DFT results

rhombohedral LaAlO3(10-14)/Sr3V2O8(01-12)
functional: r²SCAN+rVV10 with HSE06 band edges
valence band lineup (LaAlO3 measured from Sr3V2O8): 0.381 eV
conduction band lineup (LaAlO3 measured from Sr3V2O8): 0.392 eV

P4/nmm LaOBr(001) on P63/mmc MoSe2(0001)
functional: r²SCAN+rVV10 with HSE06 band edges
valence band lineup (LaOBr measured from MoSe2): -2.27 eV
conduction band lineup (LaOBr measured from MoSe2): 1.35 eV

MgO(100)/NiF2(100)
functional: r²SCAN+rVV10 with HSE06 band edges
valence band lineup (MgO measured from NiF2): 2.05 eV
conduction band lineup (MgO measured from NiF2): 2.75 eV

P41212 MgAs4(101) on Fd-3m Ge(100), fit 2
functional: r²SCAN+rVV10 with HSE06 band edges
valence band lineup (MgAs4 measured from Ge): -0.906 eV
conduction band lineup (MgAs4 measured from Ge): -0.174 eV

AlP(100)/NaH(100)
functional: r²SCAN+rVV10 with HSE06 band edges
valence band lineup (AlP measured from NaH): 1.76 eV
conduction band lineup (AlP measured from NaH): -0.870 eV

hexagonal CdS(11-20)/Si2CN4(100)
functional: r²SCAN+rVV10 with HSE06 band edges
valence band lineup (CdS measured from Si2CN4): 0.745 eV
conduction band lineup (CdS measured from Si2CN4): -2.83 eV

Sm2O2S(01-11)/AuI(001)
functional: r²SCAN+rVV10 with HSE06 band edges
remark: 4f levels left out
valence band lineup (Sm2O2S measured from AuI): -0.744 eV
conduction band lineup (Sm2O2S measured from AuI): 1.09 eV

R-3 MnTiO3(01-12) on Cmce Bi2TeO6(010)
functional: r²SCAN+rVV10 with HSE06 band edges
valence band lineup (MnTiO3 measured from Bi2TeO6): 0.861 eV
conduction band lineup (MnTiO3 measured from Bi2TeO6): 1.25 eV